{"compound": "LiAgMgTe2", "space_group": "C2/m", "method": "PBEsol", "D_calc [g/cm^3]": 4.721, "avg. NN distance r_NN [Å]": 2.865, "length of lattice vector a [Å]": 8.302, "length of lattice vector b [Å]": 7.854, "cell length c [Å]": 5.828, "β (conventional cell) [degrees]": 133.1}
{"compound": "NbSbI", "space_group": "P3m1", "method": "PBE+D3(BJ)", "D_calc [g/cm^3]": 7.468, "avg. NN distance r_NN [Å]": 2.811, "length of lattice vector a [Å]": 3.624, "cell length c [Å]": 6.679, "average of the 3 shortest interatomic distances from the Sb site [Å]": 2.807}
{"compound": "Mn3FeNi12", "space_group": "P4/mmm", "system": "+1.5% biaxial strain in the (001) plane", "method": "LDA", "average DOS within approximately ±0.4 eV of the Fermi level [states/eV per atom]": 1.058, "spin polarization near the Fermi level [%]": 10.13, "highest spin magnetic moment among all atomic sites [μ_B]": 2.841, "energy difference ΔE with respect to the unstrained lattice [meV per atom]": 3.822, "mean biaxial stress (tension positive) [GPa]": 3.910}
{"compound": "Bi2 Sb4 Te9", "system": "free-standing 2D crystal, under an in-plane biaxial strain of -1%", "method": "PET-MAD-S 1.6+D3(BJ) (machine-learned potential)", "energy difference ΔE with respect to the unstrained lattice [meV per atom]": 1.290, "mean in-plane 2D stress (positive = tensile) [N/m]": -0.672}
{"compound": "Pt4InGa intermetallic", "space_group": "P-6m2", "method": "LDA", "E_f [eV atom⁻¹]": -0.4}
{"compound": "Nb4 S1 Se7", "space_group": "P3m1", "system": "biaxial ε_∥ = -1%, (0001) plane", "method": "LDA", "calculated bandgap energy [eV]": 0.0}
{"compound": "C1 N2 Ta6", "space_group": "P312", "method": "r2SCAN", "calculated bandgap energy [eV]": 0.0}
{"compound": "molybdenum rhenium selenide MoReSe4", "system": "free-standing 2D crystal", "method": "PBE", "length of lattice vector a [Å]": 3.251, "length of lattice vector b [Å]": 5.788, "avg. NN distance r_NN [Å]": 2.526, "height difference Δz between the highest and lowest atoms [Å]": 3.576}
{"compound": "scandium lutetium aluminum oxide ScLu2AlO6", "space_group": "P-6m2", "method": "MACE-MPA-0+D3(BJ) (machine-learned potential)", "E_f [eV atom⁻¹]": -3.7}
{"compound": "hcp Ni", "space_group": "P63/mmc", "system": "+3% biaxial strain in the (0001) plane, other dimensions held", "method": "PET-OMat-S (machine-learned potential)", "energy difference ΔE with respect to the unstrained lattice [meV per atom]": 26.40, "mean biaxial stress (tension positive) [GPa]": 11.97}
{"compound": "Ti9Nb intermetallic", "space_group": "P-6m2", "system": "uniaxial strain ∥ [0001]: -3%", "method": "GFN1-xTB (tight binding)", "energy difference ΔE with respect to the unstrained lattice [meV per atom]": 8.517, "uniaxial normal stress (compression negative) [GPa]": -5.806}
{"compound": "FePI", "space_group": "Pmn21", "system": "+2% uniaxial strain along [010], other dimensions held", "method": "revPBE", "frequency of the lowest Γ-point optical mode (negative values denote imaginary frequencies) [cm^-1]": 90.49}
{"compound": "tungsten chromium sulfide WCrS4", "space_group": "P-6m2", "method": "rVV10", "mean atomic volume [Å^3/atom]": 18}
{"compound": "zirconium titanium silicide ZrTiSi4", "space_group": "F222", "system": "uniaxial strain ∥ [100]: -1.2%", "method": "PET-OMat-S (machine-learned potential)", "mean atomic volume [Å^3/atom]": 15}
{"compound": "lithium lead magnesium oxide Li2Pb2Mg2O5", "space_group": "P-3m1", "method": "PBE", "remark": "doubtful", "static dielectric constant ε_0": 70}
{"compound": "hafnium cobalt nickel silicide Hf2CoNi3Si4", "space_group": "C222", "method": "MACE-MPA-0 (machine-learned potential)", "mean atomic volume [Å^3/atom]": 14}